According to RPBE//r2SCAN+rVV10, a neutral Te atom on Si's site in H-covered Si(001)-2×1, strained by −3.0% in its plane (2.22 nm² supercell) (remark: r2SCAN+rVV10 missed its lab check) has a segregation energy from the ninth atomic layer to the top atomic layer, with that site's H gone to the gas as ½ H2 (negative if favourable) of -1.66 eV.